First-principles data

cubic boron arsenide, Co(B) / DFT (r2SCAN) / closest cobalt–arsenic distance, charge state +1: 2.21 Å / Co displacement from the ideal lattice site, charge state +1: 0.01 Å / closest cobalt–arsenic distance, charge state 0: 2.21 Å / Co displacement from the ideal lattice site, charge state 0: 0.01 Å
AlIn3As4 in P-43m, Co(In), ordered alloy / DD-RSH-CAM (remark: this charge state isn't settled) / closest cobalt–arsenic distance, charge state -1: 2.51 Å / Co displacement from the ideal lattice site, charge state -1: 0.00 Å